Task: estimate the r2SCAN result for triclinic ordered Hf0.25Zr0.75O2(-112) surface (P-1).
Answer: surface energy per unit area 1.38 J/m²